{"formula": "zinc-blende boron phosphide", "xc": "r²SCAN", "energy offset between the first and second valence bands [eV]": 0.00}